Computed values

Al at the coincidence interface of Cu(111) with N-terminated wurtzite AlN(000-1), one solute atom per 0.72 nm², matched at 13:9 surface cells, rotated by 13.9°, AlN strained by -2.2% and -2.2% by GGA-PBEsol (remark: not checked against measurements; an idealized interface, with no sites tried inside the AlN) -> segregation energy from a substitutional site in bulk Cu (negative if bound) (most stable site) -1.04 eV
Ge at the Σ3 (111)[1-10] symmetric tilt grain boundary in fcc Cu, substituting for Cu 2.1 Å from the boundary plane, one solute atom per 0.66 nm² by r²SCAN (remark: this method missed its lab check) -> segregation energy from a substitutional site in bulk Cu (negative if bound) 0.01 eV
S at the coincidence interface of Cu(111) with Ta-terminated WC-type TaN(0001), most stable interstitial site, one solute atom per 0.66 nm², matched at 4:3 surface cells, rotated by 30°, TaN strained by -0.6% and -0.6% by r²SCAN (remark: not checked against measurements; an idealized interface, with no sites tried inside the TaN) -> segregation energy from a substitutional site in bulk Cu (negative if bound) -0.36 eV
Zr at the Cu(111)/3C-SiC(111) coincidence interface with Si-terminated SiC, one solute per 0.72 nm² of interface, lattice-matched at 13:9 surface cells with a 13.9° twist, mismatch strain of -1.4% and -1.4% taken up by SiC by r²SCAN (remark: not checked against measurements; an idealized interface, with no sites tried inside the SiC) -> segregation energy from a substitutional site in bulk Cu (negative if bound) (most stable site) -1.07 eV
Bi at the coincidence interface of Cu(111) with N-terminated TiN(111), one solute atom per 0.66 nm², matched at 4:3 surface cells, rotated by 30°, TiN strained by -2.4% and -2.4% by r²SCAN (remark: not checked against measurements; an idealized interface, with no sites tried inside the TiN) -> segregation energy from a substitutional site in bulk Cu (negative if bound) (most stable site) 0.19 eV
Mn at the Cu(111)/bcc Ta(110) coincidence interface, one solute per 0.78 nm² of interface, lattice-matched at 14:10 surface cells with a 10.2° twist, mismatch strain of 3.1% and -2.7% taken up by Ta by RPBE (remark: not checked against measurements; an idealized interface, with no sites tried inside the Ta) -> segregation energy from a substitutional site in bulk Cu (negative if bound) (most stable site) -0.15 eV
Cl segregant at the Al-terminated Cu(111)/α-Al2O3(0001) coincidence interface, one solute per 0.72 nm² of interface, lattice-matched at 13:4 surface cells with a 13.9° twist, mismatch strain of -4.2% and -4.2% taken up by Al2O3 by RPBE (remark: not checked against measurements; an idealized interface, with no sites tried inside the Al2O3; the cell's two interfaces act on each other across the thin layer) -> segregation energy from a substitutional site in bulk Cu (negative if bound) (most stable site) -1.97 eV
S at the coincidence interface of Cu(111) with Ta-terminated trigonal Ta2N(0001), one solute atom per 0.72 nm², matched at 13:9 surface cells, rotated by 13.9°, Ta2N strained by -1.2% and -1.2% by r²SCAN (remark: not checked against measurements; an idealized interface, with no sites tried inside the Ta2N) -> segregation energy from a substitutional site in bulk Cu (negative if bound) (most stable site) -0.87 eV
Ru at the coincidence interface of Cu(111) with Ru(0001), Cu-site substitution 3.2 Å from the interfacial plane, one impurity atom per 0.72 nm², supercell of 13:12 surface unit cells, 16.1° in-plane rotation, -2.7% and -2.7% strain applied to Ru by r²SCAN (remark: not checked against measurements; an idealized interface, with no sites tried inside the Ru) -> segregation energy from a substitutional site in bulk Cu (negative if bound) 0.02 eV
Ti at the coincidence interface of Cu(111) with β-Si3N4(0001), substituting for Cu 0.7 Å from the interface plane, one solute atom per 0.50 nm², matched at 9:1 surface cells, rotated by 0°, Si3N4 strained by -0.3% and -0.3% by r²SCAN (remark: not checked against measurements; an idealized interface, with no sites tried inside the Si3N4) -> segregation energy from a substitutional site in bulk Cu (negative if bound) -0.85 eV
Bi at the Cu/SiO2 coincidence phase boundary, (111) plane of Cu against the O-terminated (0001) plane of α-quartz SiO2, one solute per 0.66 nm² of interface, lattice-matched at 4:1 surface cells with a 0° twist, mismatch strain of 2.8% and 2.8% taken up by SiO2 by RPBE (remark: not checked against measurements; an idealized interface, with no sites tried inside the SiO2) -> segregation energy from a substitutional site in bulk Cu (negative if bound) (most stable site) -0.93 eV